C$_{5}$H$_{4}$O$_{3}$N$_{2}$ (space group No. 36); r2SCAN+rVV10; hole effective mass along [001]: 4.9 m0; effective hole mass parallel to b: 22 m0
Ba3SrMg8 (space group P3m1); r2SCAN; formation energy from the elements: -0.10 eV/atom
MnCu$_{2}$SiTe$_{4}$ (space group No. 121); r2SCAN+rVV10; calculated minimum direct energy gap: 0.87 eV; calculated SOC-corrected band gap: 0.67 eV
Co$_{4}$Zr$_{3}$Ge$_{2}$Si$_{2}$ (space group No. 71); r2SCAN; elastic modulus c$_{11}$: 275 GPa; elastic modulus c$_{12}$: 120 GPa; elastic modulus c$_{13}$: 75.8 GPa; elastic modulus c$_{22}$: 282 GPa; elastic modulus c$_{23}$: 90.1 GPa; elastic modulus c$_{33}$: 330 GPa
BiBa$_{5}$As$_{2}$ (space group No. 140); r2SCAN+rVV10; density of states at the Fermi level with spin-orbit coupling: 0.05 per eV per atom
CeGe2O6 (space group C2/c); r2SCAN; NN Ge–O separation: 1.74 angstrom; NN Ce–O separation: 2.12 angstrom
Ga$_{2}$IrRu (space group No. 225); r2SCAN; NN Ir–Ga separation: 2.60 angstrom; NN Ru–Ga separation: 2.60 angstrom
Sc$_{2}$SrBa$_{2}$O$_{6}$ (space group No. 139); r2SCAN; principal EFG component V$_{zz}$ at the Ba site: -7.00 ×10²¹ V/m²; η$_{Q}$(Ba): 0.00; magnitude of the Ba quadrupole coupling constant: 40.0 MHz; maximum barium nuclear quadrupole resonance (NQR) frequency: 20.0 MHz; principal EFG component V$_{zz}$ at the Sr site: -3.32 ×10²¹ V/m²; η$_{Q}$(Sr): 0.00
C$_{13}$H$_{14}$Co (space group No. 7); r2SCAN+rVV10; electron density-of-states effective mass: 7.1 m0; N$_{c}$ at 300 K: 4.8e+20 cm^-3; ΔE to next CB (same spin): 0.00 eV; hole DOS mass m$_{dh}$: 17 m0; effective DOS N$_{v}$ (T = 300 K): 1.8e+21 cm^-3; energy offset ΔE to the next same-spin valence band: 0.00 eV
In$_{2}$RuSc$_{6}$ (space group No. 189); r2SCAN; bulk resistivity times mean free path along the axis where the product is largest: 41.2 ×10⁻¹⁶ Ω m²; spin polarization of the current: 1 %
TaAuS$_{2}$ (space group No. 194); r2SCAN; cell volume per atom: 18.6 A^3/atom
Zn$_{3}$Li$_{4}$NaF$_{12}$ (space group No. 204); r2SCAN; magnetisation μ$_{0M}$: 0.058 T; spin polarization at the Fermi level: -100 %